Q: What does PBEsol give for a single Au adatom at a close-packed step of Ir(100) (remark: the same calculation in r2SCAN+rVV10 missed its lab check on barriers)?
A: The upper-terrace diffusion barrier (hopping) is 0.641 eV, the hopping activation energy along the base of the step is 0.457 eV, the activation energy for hopping down over the step edge, starting at the upper edge is 0.761 eV and the saddle-point energy for hopping down the step relative to the terrace-diffusion saddle point is 0.055 eV.

Q: What does r²SCAN+rVV10 give for a single Sn adatom at an A step (with a square microfacet) of Ru(0001) (remark: this method missed its lab check on barriers; the slab's magnetism may be an artefact)?
A: The upper-terrace diffusion barrier (hopping) is 0.142 eV, the hopping activation energy along the base of the step is 0.526 eV, the activation energy for hopping down over the step edge, starting at the upper edge is 0.324 eV and the saddle-point energy for hopping down the step relative to the terrace-diffusion saddle point is 0.435 eV.

Task: estimate the RPBE result for a single Ru adatom at a triangular-microfacet step edge (B step) on the (111) face of Pd (remark: the same calculation in r2SCAN+rVV10 missed its lab check on barriers; the adatom is metastable, as it's lower once it enters or rearranges the surface; the slab's magnetism may be an artefact).
Answer: upper-terrace diffusion barrier (hopping) 0.098 eV, hopping activation energy along the base of the step 0.480 eV, activation energy for hopping down over the step edge, starting at the upper edge 0.554 eV, saddle-point energy for hopping down the step relative to the terrace-diffusion saddle point 0.624 eV, activation energy for step descent via the exchange mechanism, starting at the upper edge 0.007 eV and ES barrier for descent by exchange, E_saddle(step) − E_saddle(terrace) 0.077 eV

Q: What does PBEsol give for a single Ag adatom at a triangular-microfacet step edge (B step) on the (0001) face of Ti (remark: the same calculation in r2SCAN+rVV10 missed its lab check on barriers)?
A: The upper-terrace diffusion barrier (hopping) is 0.030 eV, the hopping activation energy along the base of the step is 0.192 eV, the activation energy for hopping down over the step edge, starting at the upper edge is 0.746 eV, the saddle-point energy for hopping down the step relative to the terrace-diffusion saddle point is 0.798 eV, the activation energy for step descent via the exchange mechanism, starting at the upper edge is 0.322 eV and the ES barrier for descent by exchange, E_saddle(step) − E_saddle(terrace) is 0.373 eV.

Task: estimate the RPBE result for a single Pt adatom at a B step (with a triangular microfacet) of Mg(0001) (remark: the same calculation in r2SCAN+rVV10 missed its lab check on barriers; the adatom is metastable, as it's lower once it enters or rearranges the surface).
Answer: upper-terrace diffusion barrier (hopping) 0.177 eV, hopping activation energy along the base of the step 0.423 eV, activation energy for hopping down over the step edge, starting at the upper edge 0.619 eV and saddle-point energy for hopping down the step relative to the terrace-diffusion saddle point 0.443 eV

Q: What does PBEsol give for a single Sn adatom at an A step (with a square microfacet) of Hf(0001) (remark: the same calculation in r2SCAN+rVV10 missed its lab check on barriers)?
A: The upper-terrace diffusion barrier (hopping) is 0.152 eV, the hopping activation energy along the base of the step is 0.327 eV, the activation energy for hopping down over the step edge, starting at the upper edge is 1.023 eV, the saddle-point energy for hopping down the step relative to the terrace-diffusion saddle point is 0.943 eV, the activation energy for step descent via the exchange mechanism, starting at the upper edge is 0.247 eV and the ES barrier for descent by exchange, E_saddle(step) − E_saddle(terrace) is 0.167 eV.

Task: estimate the RPBE result for a single Fe adatom at a triangular-microfacet step edge (B step) on the (111) face of Cu (remark: the same calculation in r2SCAN+rVV10 missed its lab check on barriers).
Answer: upper-terrace diffusion barrier (hopping) 0.041 eV, hopping activation energy along the base of the step 0.379 eV, activation energy for hopping down over the step edge, starting at the upper edge 0.560 eV, saddle-point energy for hopping down the step relative to the terrace-diffusion saddle point 0.512 eV, activation energy for step descent via the exchange mechanism, starting at the upper edge 0.119 eV and ES barrier for descent by exchange, E_saddle(step) − E_saddle(terrace) 0.070 eV

Q: What does RPBE give for a single Al adatom at a B step (with a triangular microfacet) of Au(111) (remark: the same calculation in r2SCAN+rVV10 missed its lab check on barriers; the adatom is metastable, as it's lower once it enters or rearranges the surface)?
A: The upper-terrace diffusion barrier (hopping) is 0.014 eV, the hopping activation energy along the base of the step is 0.061 eV, the activation energy for step descent via the exchange mechanism, starting at the upper edge is 0.002 eV and the ES barrier for descent by exchange, E_saddle(step) − E_saddle(terrace) is -0.033 eV.